DFT results

With r2SCAN meta-GGA, we obtain for the BaLaMgRuO₆ (100) surface (I4̄) (terminated by half a plane of O, with half a plane of O and BaLaMgRuO₂ beneath) a shift of the outer O atoms toward the vacuum, relative to the slab midplane of -0.27 Å.
Calculations on a (101̄0) slab of BaReH₉ (barium nonahydridorhenate) (P6₃/mmc) (H-terminated, with 4 H, Re and 2 H beneath) with r2SCAN meta-GGA yield a shift of the outer H atoms toward the vacuum, relative to the slab midplane of -0.27 Å.
With r2SCAN meta-GGA, we obtain for the Mn₂CoAl₂B₂ (110) surface (Cmmm) (Al-terminated, with B beneath) a shift of the outer Al atoms toward the vacuum, relative to the slab midplane of -0.11 Å.
With r2SCAN+U, we obtain for the (010) surface of Ca2TaVO6 (P21/c) (ending in 2 O over Ca) a shift of the outer O atoms toward the vacuum, relative to the slab midplane of -0.24 Å.
With r2SCAN meta-GGA, we obtain for the Cs₃AlO₃ (010) surface (P2₁/c) (Cs-terminated, with Cs and O beneath) a shift of the outer Cs atoms toward the vacuum, relative to the slab midplane of -0.16 Å.
Calculations on the SnB₄S₇ (210) surface (Pmn2₁) (S-terminated, with BS and S beneath) with r2SCAN meta-GGA yield a shift of the outer S atoms toward the vacuum, relative to the slab midplane of 0.22 Å.
With r2SCAN meta-GGA, we obtain for the Ga(SO₄)F (100) surface (P1̄) (terminated by half a plane of O, with S, half a plane of O and O beneath) a shift of the outer O atoms toward the vacuum, relative to the slab midplane of 0.06 Å.
Calculations on a (100) slab of ferropseudobrookite (iron dititanate) (FeTi₂O₅-terminated, with FeTi₂O₅ beneath) with r2SCAN+U yield a shift of the outer Fe atoms toward the vacuum, relative to the slab midplane of -0.10 Å and a shift of the outer Ti atoms toward the vacuum, relative to the slab midplane of -0.11 Å.
With r2SCAN meta-GGA, we obtain for the YRhGe (001) surface (Pnma) (Y-terminated, with Ge beneath) a shift of the outer Y atoms toward the vacuum, relative to the slab midplane of -0.19 Å.
Calculations on the TlBi₂Cl₇ (100) surface (P1̄) (Cl-terminated, with Tl (out of TlCl) and Cl beneath) with r2SCAN+rVV10 yield a shift of the outer Cl atoms toward the vacuum, relative to the slab midplane of 0.00 Å.
With r2SCAN meta-GGA, we obtain for the NbMo₇ (001) surface (P4/mmm) (terminated by half a plane of NbMo, with 2 Mo beneath) a shift of the outer Nb atoms toward the vacuum, relative to the slab midplane of -0.14 Å and a shift of the outer Mo atoms toward the vacuum, relative to the slab midplane of -0.26 Å.
Calculations on the (10-10) surface of U2N2Se (P-3m1) (ending in half a plane of UN over half a plane of UN and Se) with r2SCAN meta-GGA yield a shift of the outer U atoms toward the vacuum, relative to the slab midplane of -0.18 Å and a shift of the outer N atoms toward the vacuum, relative to the slab midplane of -0.16 Å.
With r2SCAN meta-GGA, we obtain for the Pd₃Sn₄ (010) surface (C2/m) (Pd₃Sn₄-terminated, with Pd₃Sn₄ beneath) a shift of the outer Sn atoms toward the vacuum, relative to the slab midplane of 0.03 Å.
With r2SCAN meta-GGA, we obtain for the (101) surface of Ba(NH3)(BH4)2 (Pnma) (ending in 2 H over half a plane of H and H) a shift of the outer H atoms toward the vacuum, relative to the slab midplane of -0.01 Å.
With r2SCAN+rVV10, we obtain for the (40-1) surface of Zr2TiTe6 (C2/m) (ending in Te over Te, Zr, Te and Ti) a shift of the outer Te atoms toward the vacuum, relative to the slab midplane of -0.54 Å.
With r2SCAN meta-GGA, we obtain for the LaMgSi₂ (116) surface (I4₁/amd) (Si-terminated, with Si and La beneath) a shift of the outer Si atoms toward the vacuum, relative to the slab midplane of 0.11 Å.
Calculations on the Ni₂Mn₃O₈ (110) surface (C2/m) (O-terminated, with O and Ni beneath) with r2SCAN+U yield a shift of the outer O atoms toward the vacuum, relative to the slab midplane of 0.01 Å.
With r2SCAN meta-GGA, we obtain for the (100) surface of SrPd2Al9 (I41/amd) (ending in half a plane of SrPdAl over 2 Al) a shift of the outer Sr atoms toward the vacuum, relative to the slab midplane of 0.04 Å, a shift of the outer Pd atoms toward the vacuum, relative to the slab midplane of -0.21 Å and a shift of the outer Al atoms toward the vacuum, relative to the slab midplane of -0.10 Å.
With r2SCAN meta-GGA, we obtain for the CsCl-type TaW (111) surface (terminated by half a plane of W, with Ta beneath) a shift of the outer W atoms toward the vacuum, relative to the slab midplane of -0.37 Å.
Calculations on the D03 triiron aluminide (110) surface (Fe₃Al-terminated, with Fe₃Al beneath) with r2SCAN meta-GGA yield a shift of the outer Al atoms toward the vacuum, relative to the slab midplane of 0.05 Å.
With r2SCAN meta-GGA, we obtain for the (101) surface of K3Zn2F7 (I4/mmm) (ending in half a plane of F over ZnF, F and K) a shift of the outer F atoms toward the vacuum, relative to the slab midplane of 0.04 Å.
Calculations on the (010) surface of C26H28CdN4O8 (P-1) (ending in H over half a plane of H, CH, C2ON, CH (out of CH2), H (out of CH2), C, C, C, C, H, half a plane of H, CN and H) with r2SCAN+rVV10 yield a shift of the outer H atoms toward the vacuum, relative to the slab midplane of 0.07 Å.
Calculations on the Ba₂InO₃F (001) surface (P4/nmm) (F-terminated, with Ba beneath) with r2SCAN meta-GGA yield a shift of the outer F atoms toward the vacuum, relative to the slab midplane of -0.13 Å.
Calculations on the (001) surface of C8H12Cu2O8P2 (P21/c) (ending in H (out of H2P) over H (out of HO), HO, half a plane of C, O (out of HO), HP (out of H2P) and CH) with r2SCAN+rVV10 yield a shift of the outer H atoms toward the vacuum, relative to the slab midplane of 0.18 Å.
Calculations on the La₂NiAgZn (101̄) surface (P2₁/m) (La-terminated, with Ag beneath) with r2SCAN meta-GGA yield a shift of the outer La atoms toward the vacuum, relative to the slab midplane of 0.12 Å.
Calculations on the (001) surface of Pr2TiO5 (Pnma) (ending in O over Pr) with r2SCAN meta-GGA yield a shift of the outer O atoms toward the vacuum, relative to the slab midplane of 0.00 Å.
Calculations on the MnGa₃ (001) surface (P4₂/mnm) (terminated by half a plane of Ga, with half a plane of Ga and MnGa beneath) with r2SCAN meta-GGA yield a shift of the outer Ga atoms toward the vacuum, relative to the slab midplane of -0.88 Å.
With r2SCAN meta-GGA, we obtain for a (101̄) slab of TbO(OH) (terbium oxyhydroxide) (P2₁/m) (H-terminated, with O beneath) a shift of the outer H atoms toward the vacuum, relative to the slab midplane of 0.07 Å.
Calculations on the double perovskite La₂MgIrO₆ (113̄) surface (O-terminated, with 3 O beneath) with r2SCAN meta-GGA yield a shift of the outer O atoms toward the vacuum, relative to the slab midplane of -0.35 Å.
Calculations on the Mg₄W₂O₉ (001) surface (C2/c) (Mg-terminated, with 3 O beneath) with r2SCAN+U yield a shift of the outer Mg atoms toward the vacuum, relative to the slab midplane of -0.59 Å.
Calculations on the MgB (0001) surface (R3̄m) (Mg-terminated, with 2 B beneath) with r2SCAN meta-GGA yield a shift of the outer Mg atoms toward the vacuum, relative to the slab midplane of 0.02 Å.
With r2SCAN meta-GGA, we obtain for the (001) surface of Sr2WO5 (C2/c) (ending in half a plane of O over Sr) a shift of the outer O atoms toward the vacuum, relative to the slab midplane of -0.01 Å.